Computed values

[LAK on r2SCAN geometries] amorphous ternary oxide containing indium and gallium in a mole ratio of 3 to 1, In atom (bonded to 6 O; 3.60 Å from the defect) at an O vacancy holding two H (charge 0; as two H on metals; the missing O was bonded to 3 In; nearest metals In at 1.9 Å, In at 2.1 Å, In at 2.1 Å, In at 3.7 Å and In at 3.7 Å) (remark: such values missed their lab check, which had only other elements; a learned potential made the glass): ¹¹⁵In quadrupole coupling C_Q (eQV_zz/h) = 156 MHz
[transition-state theory on r2SCAN+rVV10] bare Ru(0001), reaction CHO2* → H* + CO2 at a full inhibitor layer of HCOOH (bound by HCOOH → CHO2* + ½ H2; 7.6 per nm²), 1.57 nm² cell (remark: this method missed its lab check on layers' densities and losses; a higher saddle may lie on the way): log10 of the net turnover frequency in s⁻¹ at 150 °C, neglecting competing reactions = 3.6, log10 of the net turnover frequency in s⁻¹ at 250 °C, neglecting competing reactions = 5.4, log10 of the net turnover frequency in s⁻¹ at 350 °C, neglecting competing reactions = 6.7, log10 of the net turnover frequency in s⁻¹ at 450 °C, neglecting competing reactions = 7.6
[harmonic transition-state theory on optB88-vdW//rev-vdW-DF2] reaction CO* → C* + O* on Al-terminated θ-CuAl2(001) precovered with 10.9 O per nm², 1.46 nm² surface supercell (remark: the same calculation in rev-vdW-DF2 missed its lab check on clean surfaces' barriers; the layer has a lower arrangement that the search missed; the saddle has no imaginary mode on a rigid slab; the surface itself rearranges; the layer rearranges into a higher form than its reference, and a lower one may exist; may include a further rebuilding of the surface; any barrier to entering the layer is left out; the saddle is mainly another motion than the bond's breaking): log10 of the reactive sticking coefficient at 300 °C, neglecting site blocking by the layer = -0.1
[r2SCAN+rVV10//rev-vdW-DF2] SiHBr3* → SiHBr2* + Br* on the Si-terminated NbSi2(10-12) surface (remark: the same calculation in rev-vdW-DF2 missed its lab check; a lower path, on which other bonds change too, may exist; further bonds break past the saddle): energy barrier for the surface reaction from the adsorbed initial state = 0.31 eV, apparent activation barrier, referenced to the gas-phase reactant = -0.16 eV
[r2SCAN+rVV10//rev-vdW-DF2] H loss from cyclo[C(CH2CH3)(O)CHCCHCH]* to the surface, giving cyclo[C(CH2CH3)(O)CCCHCH]* + H*, on Rh(211) (remark: not checked against measurements; the slab's lower magnetic state isn't used): ΔEr (each adsorbed species calculated separately) = -0.26 eV
[PBE0-D3(BJ)//ωB97X-D3(BJ)] the gas-phase dissociative electron attachment e⁻ + Al(NMe2)3 → Al(NMe2)2 + NMe2⁻ (remark: not checked against measurements): thermochemical threshold Eth(0 K) = 3.35 eV
[rev-vdW-DF2] the reaction RuH2(PF3)4(g) + 18 AlH3(N(CH3)3)(g) → RuAl6(s) + 12 AlH2F(g) + 18 N(CH3)3(g) + 10 H2(g) + 4 PH3(g) (remark: this method missed its lab check, putting depositions too far uphill): reaction energy (electronic) = 0.58 eV, reaction free energy at 200 °C with each gas at 1 bar = -18.21 eV, reaction free energy at 300 °C with each gas at 1 bar = -21.77 eV, reaction free energy at 400 °C with each gas at 1 bar = -25.33 eV
[TASK] extra O atom at an interstitial site near the amorphous SiO2/amorphous InGaZnO4 interface, 2.9 Å into the amorphous InGaZnO4 from interface 2, bonded to 2 O + 1 Zn at charge +2, bonded to 1 In + 1 Si + 2 Zn at charge -2 (remark: one site in one model; a metastable level in HSE06; its depth differs with its charge; the same calculation in HSE06 missed its lab check): E(0/-1) − EV, with EV of amorphous InGaZnO4 = 1.05 eV
[r2SCAN+rVV10] orthorhombic Pbcn Hf0.5Zr0.5O2, lattice-matched to the polar phase's (111) plane under +3% biaxial strain, own minimum-energy orientation, cation disorder from a single Hf16Zr16O64 SQS: average volume per cation = 36.55 Å3, half the trace of the in-plane stress tensor (tensile positive) = 3.2 GPa
[rev-vdW-DF2//r2SCAN+rVV10] Cl-covered NiAl(110) at a coverage of 1.1 Cl atoms/nm², starting from the clean surface, reaction 1/2 Cl2(g) → Cl(surface), surface unit cell of 0.92 nm² (remark: r2SCAN+rVV10 missed its lab check): mean differential reaction energy over the range from zero to this coverage = -1.85 eV
[r2SCAN+rVV10] Si(111), with one F on each top Si atom, etch step (*Si)3SiF + CF2(g) → (*Si)2SiF-CF2-*Si (CF2 inserting into the Si-Si back bond), 1.15 nm² cell: length of the new Si-C bond in the product (shorter of two) = 1.85 Å, length of the new Si-C bond in the product (longer of two) = 1.97 Å
[LDA on r2SCAN+rVV10 geometries] free-standing rhombohedral (R3) HfO2(111) slab with 2 cation layers, Miller indices based on a 5.1 × 5.1 × 5.1 Å unit cell, unpassivated, surfaces named according to the polarization before relaxation (remark: not checked against measurements): energy of the parent bulk crystal relative to the bulk monoclinic (P21/c) phase = 182.9 meV per cation
[transition-state theory on optB88-vdW//r2SCAN+rVV10] amorphous SiO2 with 4.1 OH per nm², reaction [C11H19O2]* + MoCl5 → Cl* + [C11H19O2]MoCl4 at a full inhibitor layer of 2,2,6,6-tetramethyl-3,5-heptanedione (enol) (bound by Hthd + OH* → C11H19O2* + H2O; 1.4 per nm²), 1.45 nm² cell, gas at 10 Pa (remark: not checked against measurements; from a constrained structure, not a true saddle; one patch of a glass that a learned potential made; the final products' energy is unknown; the reference layer relaxed to a lower form; the slab has a lower form; with estimated vibrations): log10 of the net turnover frequency in s⁻¹ at 250 °C, neglecting competing reactions = -31.9, log10 of the net turnover frequency in s⁻¹ at 400 °C, neglecting competing reactions = -25.2, log10 of the net turnover frequency in s⁻¹ at 550 °C, neglecting competing reactions = -20.8
[transition-state theory on rev-vdW-DF2//r2SCAN+rVV10] bare Cu(111), reaction Hf(NEtMe)4 → Hf(NEtMe)3* + NEtMe* (Hf(NEtMe)4 = tetrakis(ethylmethylamido)hafnium) at a full inhibitor layer of ethanol (bound by EtOH → C2H5O* + ½ H2; 4.7 per nm²), 1.48 nm² cell, gas at 10 Pa (remark: not checked against measurements; from a constrained structure, not a true saddle; the inhibitors move aside, over an unknown barrier; with estimated vibrations): decadic logarithm of the rate coefficient in s⁻¹ for reaction out of the adsorbed state at 250 °C = 0.1
[r2SCAN] monoclinic gallium sesquioxide, Ta-for-Ga substitution, q = +2, 6-fold coordinated Ga site, host Ga–O bond lengths 1.94–2.07 Å: 2-atom average of the O net atomic charge (Bader) at 1.9 Å from the defect center = -1.25 e, 2-atom average of the O net atomic charge (Bader) at 2.0 Å from the defect center = -1.28 e, 2-atom average of the O net atomic charge (Bader) at 2.1 Å from the defect center = -1.31 e, 2-atom average of the Ga net atomic charge (Bader) at 3.1 Å from the defect center = 2.00 e, 2-atom average of the Ga net atomic charge (Bader) at 3.2 Å from the defect center = 2.00 e, Bader charge of one O atom 3.3 Å from the defect center = -1.29 e
[r2SCAN+rVV10] bare Mo(110), reaction H2 → H* + H* (dissociative adsorption), 1.12 nm² cell (remark: this method missed its lab check on barriers): forward reaction barrier from the adsorbed state = 0.04 eV, transition-state energy relative to the separated reactants = -0.45 eV, reverse activation energy = 1.18 eV